Crystal & System & Functional & Remark & Calculated mean energy of the majority-spin In p level in the gap (above the valence band edge) [eV] & Calculated bottom of the majority-spin In p level in the gap (above the valence band edge) [eV] & Calculated top of the majority-spin In p level in the gap (above the valence band edge) [eV] & Filling of the majority-spin In p level in the gap [%] & Share on In of the majority-spin In p level in the gap [%] \\
\hline
SiC (polytype 4H, P63mc) with 3.8×10²⁰ cm⁻³ of In impurities at 0.781% occupancy of the C sublattice & periodic array of neutral dopants, site beside 4 Si (hexagonal), at the undoped r2SCAN lattice, site symmetry 3m, no spin-orbit coupling & LAK on r2SCAN geometries & not checked against measurements; another form is close in energy, and other methods may prefer it & 1.25 & 1.11 & 1.52 & 100 & 32 \\